First-principles data

At the HSE06 hybrid DFT level, La on Si's site in diamond cubic Si [Fd-3m] shows a nearest-neighbour La–Si distance, charge state +1 of 2.79 angstrom, a magnitude of the La displacement from its lattice site for defect charge +1 of 1.12 angstrom, a nearest-neighbour La–Si distance, charge state 0 of 2.89 angstrom, a magnitude of the La displacement from its lattice site for defect charge 0 of 1.13 angstrom, a nearest-neighbour La–Si distance, charge state -1 of 2.82 angstrom and a magnitude of the La displacement from its lattice site for defect charge -1 of 1.15 angstrom.